1. FePt4Zn (P4/mmm), -1.5% biaxial strain in the (001) plane: LDA volume 13.6 Å3/atom
2. SrHOCl (P6$_{3}$mc, #186): MACE-MPA-0 (machine-learned potential) volume 19.4 Å3/atom
3. Co2AlSi2 (P-3m1): PBEsol volume 12.0 Å3/atom
4. RbKH2I4 (I422), I422 order with 100% unlike pairs: r²SCAN volume 36.6 Å3/atom